First-principles data

PdSeO3 (C2/m) | r²SCAN+rVV10 | density: 5.34 g/cm³ | energy above competing phases: 7 meV/atom | cohesive energy: 3.84 eV/atom
InNbS2 (P-6m2) | PBEsol | density: 5.90 g/cm³ | states at Fermi level: 0.46 per eV per atom
ThPb (#225) | r2SCAN | density: 10.71 g/cm³ | energy above competing phases: -2 meV/atom | cohesive energy: 4.86 eV/atom | states at Fermi level: 0.24 per eV per atom; vs expt.: ThPb (tetragonal, related to α-ThSi2, I41/amd): density 12.51 g/cm³ (X-ray density, X-ray powder diffraction)
Sr3ZnSi2O8 (#15) | r2SCAN | density: 4.73 g/cm³ | cohesive energy: 5.81 eV/atom